Computed values

| Compound | Case | Method | Remark | Result |
|---|---|---|---|---|
| amorphous In-Ga-O with In:Ga = 2:1 | O atom (bonded to 1 In and 2 Ga at 1.82 to 2.04 Å), melt-quench model no. 7, without defects | r²SCAN with semicore states | such values missed their lab check; a learned potential made the glass | ¹⁷O quadrupole coupling constant (C_Q) 5.72 MHz |
| amorphous In-Ga-Zn oxide (In:Ga:Zn = 5:1:6) | O atom (bonded to 2 In and 2 Zn at 2.03 to 2.20 Å), defect-free, quenched sample 6 | r²SCAN with semicore states | such values missed their lab check; a learned potential made the glass | ¹⁷O quadrupole coupling constant (C_Q) -1.06 MHz |
| a-InGaZnO₄ (cooling rate 270 K/ps) | O atom (bonded to 2 In and 2 Zn; 2.97 Å from the defect) at an O vacancy with one H 4.0 Å away (charge +1; as H on metal; the missing O was bonded to 1 In and 2 Zn; the metals nearest to the vacant site are Zn at 1.8 Å, In at 2.2 Å, Zn at 2.3 Å, In at 2.8 Å and Ga at 3.1 Å) | LAK on r²SCAN geometries | such values missed their lab check; a learned potential made the glass; includes a lasting rearrangement of the glass | ¹⁷O quadrupole coupling constant (C_Q) 1.84 MHz |
| amorphous In-Ga oxide (In:Ga = 1:2) | O atom (neighbours Ga at 2.02 Å (which has 5 O), Ga at 2.04 Å (5 O), In at 2.17 Å (5 O), In at 2.24 Å (5 O); 2.66 Å from the defect) at an O vacancy holding one H (charge -1; as H on metal; the missing O was bonded to 3 In and 1 Ga; nearest metals Ga at 1.8 Å, In at 2.2 Å, In at 2.4 Å, In at 2.7 Å and Ga at 2.8 Å) | HSE06 on r²SCAN geometries | such values missed their lab check; a learned potential made the glass; metals trap two of the electrons, and in HSE06 such forms are almost never as stable as charge +1; includes a lasting rearrangement of the glass | ¹⁷O quadrupole coupling constant (C_Q) -1.95 MHz; asymmetry parameter η of the electric field gradient tensor 0.79 |
| amorphous In-Ga-Zn-O (In:Ga:Zn = 4:1:1) | O atom (bonded to 3 In and 1 Zn; 2.87 Å from the defect) at an O vacancy holding one H (charge +1; as H on metal; the missing O was bonded to 4 In; nearest metals In at 2.1 Å, In at 2.2 Å, In at 2.3 Å, In at 2.8 Å and In at 3.8 Å) | HSE06 on r²SCAN geometries | such values missed their lab check; a learned potential made the glass | ¹⁷O quadrupole coupling constant (C_Q) 2.99 MHz |
| amorphous Ga-Zn-O with Ga:Zn = 5:1 | O atom (bonded to 2 Ga and 1 Zn; 2.70 Å from the defect) at interstitial H (charge +1; as a hydroxyl; nearest metals Ga at 2.3 Å, Ga at 2.8 Å, Ga at 2.9 Å, Zn at 2.9 Å and Ga at 3.1 Å) | HSE06 on r²SCAN geometries | such values missed their lab check; a learned potential made the glass | ¹⁷O quadrupole coupling constant (C_Q) 5.80 MHz |
| amorphous In-Ga-Zn-O (In:Ga:Zn = 1:4:1) | O atom (bonded to 3 Ga; 3.43 Å from the defect) at an O vacancy (charge +2; the missing O was bonded to 3 Ga; nearest metals Ga at 2.4 Å, Ga at 2.8 Å, Ga at 2.9 Å, Ga at 3.2 Å and Ga at 3.3 Å) | HSE06 on r²SCAN geometries | such values missed their lab check; a learned potential made the glass; includes a lasting rearrangement of the glass | ¹⁷O quadrupole coupling constant (C_Q) 5.96 MHz |
| amorphous In-Ga-Zn oxide (In:Ga:Zn = 3:1:1) | O atom (bonded to 2 In and 2 Zn; 3.16 Å from the defect) at interstitial H (charge -1; as H on metal; nearest metals Zn at 1.6 Å, In at 2.3 Å, In at 2.6 Å, Zn at 3.7 Å and Ga at 3.7 Å) | r2SCAN meta-GGA | such values missed their lab check; a learned potential made the glass; usually not the lowest form at this charge; includes a lasting rearrangement of the glass | ¹⁷O quadrupole coupling constant (C_Q) 2.47 MHz; asymmetry parameter η of the electric field gradient tensor 0.70 |
| amorphous In-Zn-O with In:Zn = 1:2 | O atom (bonded to 1 In and 2 Zn; to 2 In and 2 Zn without the defect; 2.53 Å from the defect) at an O vacancy with two H 4.3 Å away (charge 0; as two H on metals; the missing O was bonded to 4 In; the metals nearest to the vacant site are In at 2.2 Å, In at 2.7 Å, In at 2.7 Å, In at 2.9 Å and Zn at 3.0 Å) | r2SCAN meta-GGA | such values missed their lab check; a learned potential made the glass; includes a lasting rearrangement of the glass; the sign means little, as η is near 1 | ¹⁷O quadrupole coupling constant (C_Q) 4.40 MHz; asymmetry parameter η of the electric field gradient tensor 0.91 |
| amorphous In-Ga oxide (In:Ga = 1:5) | O atom (bonded to 3 Ga; 1.76 Å from the defect) at interstitial H (charge -1; as a hydroxyl; nearest metals Ga at 2.3 Å, Ga at 2.5 Å, Ga at 2.6 Å, Ga at 2.7 Å and Ga at 2.7 Å) | LAK on r²SCAN geometries | such values missed their lab check; a learned potential made the glass; metals trap two of the electrons, and in HSE06 such forms are almost never as stable as charge +1; includes a lasting rearrangement of the glass | ¹⁷O quadrupole coupling constant (C_Q) 3.27 MHz |
| amorphous Ga-Zn-O with Ga:Zn = 1:1 | O atom (bonded to 2 Ga and 1 Zn; 3.83 Å from the defect) at interstitial H (charge -1; as a hydroxyl; nearest metals Zn at 2.4 Å, Ga at 2.5 Å, Ga at 2.6 Å, Zn at 2.6 Å and Ga at 2.9 Å) | HSE06 on r²SCAN geometries | such values missed their lab check; a learned potential made the glass; metals trap two of the electrons | ¹⁷O quadrupole coupling constant (C_Q) 5.90 MHz |
| amorphous Ga2O3 | O atom (bonded to 3 Ga; 3.15 Å from the defect) at an O vacancy holding two H (charge +2; as one H on metal and a hydroxyl; the missing O was bonded to 3 Ga; nearest metals Ga at 1.9 Å, Ga at 2.3 Å, Ga at 2.5 Å, Ga at 2.7 Å and Ga at 2.9 Å) | HSE06 on r²SCAN geometries | such values missed their lab check; a learned potential made the glass | ¹⁷O quadrupole coupling constant (C_Q) 4.99 MHz |
| amorphous In-Ga-Zn-O (In:Ga:Zn = 3:2:1) | O atom (bonded to 3 In and 1 Zn; 3.19 Å from the defect) at an O vacancy holding one H (charge -1; as H on metal; the missing O was bonded to 1 In, 1 Ga and 1 Zn; nearest metals Zn at 1.9 Å, Ga at 1.9 Å, In at 2.2 Å, Ga at 3.2 Å and In at 3.7 Å) | HSE06 on r²SCAN geometries | such values missed their lab check; a learned potential made the glass; metals trap two of the electrons, and in HSE06 such forms are almost never as stable as charge +1 | ¹⁷O quadrupole coupling constant (C_Q) 2.73 MHz |
| amorphous Ga-Zn-O with Ga:Zn = 2:1 | O atom (bonded to 2 Ga and 1 Zn; 3.71 Å from the defect) at an O vacancy (charge 0; the missing O was bonded to 2 Ga and 1 Zn; nearest metals Ga at 1.5 Å, Ga at 1.6 Å, Zn at 3.3 Å, Ga at 3.3 Å and Ga at 3.5 Å) | r2SCAN meta-GGA | such values missed their lab check; a learned potential made the glass | ¹⁷O quadrupole coupling constant (C_Q) 5.41 MHz; asymmetry parameter η of the electric field gradient tensor 0.46 |
| amorphous In-Zn oxide (In:Zn = 1:5) | O atom (bonded to 2 In and 2 Zn at 1.93 to 2.24 Å), defect-free, quenched sample 4 | LAK on r²SCAN geometries | such values missed their lab check; a learned potential made the glass; the sign means little, as η is near 1 | ¹⁷O quadrupole coupling constant (C_Q) -2.94 MHz |
| amorphous In-Ga-Zn-O (In:Ga:Zn = 2:3:1) | O atom (bonded to 1 In, 1 Ga and 1 Zn; 3.51 Å from the defect) at an O vacancy holding one H (charge +1; as H on metal; the missing O was bonded to 1 In and 2 Ga; nearest metals Ga at 1.6 Å, In at 2.5 Å, Ga at 2.8 Å, Ga at 2.8 Å and In at 3.2 Å) | HSE06 on r²SCAN geometries | such values missed their lab check; a learned potential made the glass; includes a lasting rearrangement of the glass | ¹⁷O quadrupole coupling constant (C_Q) -4.22 MHz |
| amorphous In-Zn oxide (In:Zn = 2:1) | O atom (bonded to 3 In at 2.04 to 2.17 Å), defect-free, quenched sample 7 | r²SCAN with semicore states | such values missed their lab check; a learned potential made the glass | ¹⁷O quadrupole coupling constant (C_Q) 2.86 MHz |
| amorphous In-Zn-O with In:Zn = 5:1 | O atom (bonded to 3 In and 1 Zn at 2.04 to 2.28 Å), melt-quench model no. 7, without defects | LAK on r²SCAN geometries | such values missed their lab check; a learned potential made the glass; the sign means little, as η is near 1 | ¹⁷O quadrupole coupling constant (C_Q) -3.14 MHz |
| amorphous In-Zn-O with In:Zn = 1:3 | O atom (bonded to 3 In and 1 Zn; 3.05 Å from the defect) at an O vacancy (charge +2; the missing O was bonded to 4 Zn; nearest metals Zn at 1.5 Å, Zn at 1.9 Å, Zn at 2.8 Å, Zn at 2.9 Å and Zn at 3.0 Å) | LAK on r²SCAN geometries | such values missed their lab check; a learned potential made the glass; includes a lasting rearrangement of the glass | ¹⁷O quadrupole coupling constant (C_Q) 3.02 MHz |
| amorphous Ga-Zn-O with Ga:Zn = 1:2 | O atom (neighbours Ga at 1.86 Å (which has 4 O), Ga at 1.91 Å (3 O), Zn at 1.99 Å (4 O); 2.02 Å from the defect) at an O vacancy (charge 0; the missing O was bonded to 1 Ga and 3 Zn; nearest metals Ga at 1.4 Å, Zn at 2.0 Å, Zn at 2.4 Å, Zn at 2.5 Å and Ga at 3.4 Å) | r2SCAN meta-GGA | such values missed their lab check; a learned potential made the glass; includes a lasting rearrangement of the glass | ¹⁷O quadrupole coupling constant (C_Q) 3.11 MHz; asymmetry parameter η of the electric field gradient tensor 0.40 |
| amorphous In-Ga-Zn-O (In:Ga:Zn = 2:1:3) | O atom (bonded to 3 In and 1 Zn; 3.13 Å from the defect) at interstitial H (charge +1; as a hydroxyl; nearest metals Zn at 2.3 Å, Zn at 2.5 Å, Zn at 2.5 Å, Zn at 2.6 Å and Ga at 2.8 Å) | r2SCAN meta-GGA | such values missed their lab check; a learned potential made the glass | ¹⁷O quadrupole coupling constant (C_Q) 3.71 MHz; asymmetry parameter η of the electric field gradient tensor 0.63 |
| amorphous In-Ga-O with In:Ga = 3:1 | O atom (bonded to 3 In and 1 Ga at 2.04 to 2.22 Å), melt-quench model no. 5, without defects | LAK on r²SCAN geometries | such values missed their lab check; a learned potential made the glass | ¹⁷O quadrupole coupling constant (C_Q) 2.60 MHz |